Calculated properties

Task: estimate the rev-vdW-DF2 result for ZnPbS₂ [P4mm, no. 99] (3 GPa).
Answer: length of lattice vector a 4.796 Å, unit cell dimension c 3.705 Å, density 6.560 g cm⁻³, average nearest-neighbor distance 2.556 Å, minimum distance from Pb to its nearest neighbors 3.030 Å and longest Pb–X distance (X = first-shell neighbor) 3.031 Å

Task: estimate the GGA-PBEsol result for PbRuP₂ [R3m, no. 160] (6 GPa).
Answer: length of lattice vector a 3.829 Å, unit cell dimension c 19.43 Å, density 7.479 g cm⁻³, average nearest-neighbor distance 2.309 Å, minimum distance from P to its nearest neighbors 2.207 Å and longest P–X distance (X = first-shell neighbor) 2.232 Å

Q: What does GGA-PBE give for TmErCo2As2 [P63/mmc]?
A: The length of lattice vector a is 4.008 Å and the unit cell dimension c is 15.37 Å.

Q: What does GGA-PBEsol give for ZrTi₂PdSi₄ [Pm, no. 6] (+1.5% (010) biaxial strain)?
A: The length of lattice vector a is 5.137 Å, the length of lattice vector b is 3.660 Å, the unit cell dimension c is 6.591 Å, the density is 5.441 g cm⁻³, the average nearest-neighbor distance is 2.496 Å and the minimum distance from Pd to its nearest neighbors is 2.457 Å.

Task: estimate the GGA-PBEsol result for Ru₄GeSi₃ [R3, no. 146] (+1% (0001) biaxial strain).
Answer: length of lattice vector a 6.725 Å, unit cell dimension c 8.206 Å, density 8.697 g cm⁻³, average nearest-neighbor distance 2.404 Å, minimum distance from Si to its nearest neighbors 2.401 Å and longest Si–X distance (X = first-shell neighbor) 2.973 Å

Q: What does GGA-PBE give for InGaPAs [Pmn21] (+2% biaxial strain in the (001) plane)?
A: The length of lattice vector a is 4.222 Å, the length of lattice vector b is 8.434 Å, the unit cell dimension c is 5.736 Å, the density is 4.722 g cm⁻³, the average nearest-neighbor distance is 2.473 Å and the minimum distance from As to its nearest neighbors is 2.510 Å.

Task: estimate the r²SCAN result for AuAg₇InSn [Pm, no. 6] (+1.6% uniaxial strain parallel to [001]).
Answer: length of lattice vector a 5.085 Å, length of lattice vector b 3.121 Å, unit cell dimension c 12.05 Å, density 10.36 g cm⁻³, average nearest-neighbor distance 2.891 Å and minimum distance from In to its nearest neighbors 2.964 Å

Q: What does GGA-PBE give for Be₁₅V₆Cu₈ [Fm-3m, no. 225]?
A: The length of lattice vector a is 10.53 Å.